DFT results

Crystal & Space group & experiment & Theory & Bulk modulus [GPa] \\
\hline
Al3Cr4O12Ti & R-3 & - & r2SCAN meta-GGA & 235 \\
strontium lutetium oxide & Pnma & - & r2SCAN meta-GGA & 136 \\
AgBa3Cu5Li & P2_1/m & - & r2SCAN meta-GGA & 29 \\
CdSeTeZn & R3m & - & r2SCAN+rVV10 & 53 \\
LaHfSbO6 & P312 & - & r2SCAN meta-GGA & 139 \\
InRhSn & F-43m & - & DFT (PBEsol) & 109 \\
titania & Pm-3m & TiO2 (phase not stated): bulk modulus = 214 GPa & r2SCAN+rVV10 & 149 \\
Ba3Cu8KS8 & C2/m & - & r2SCAN meta-GGA & 67 \\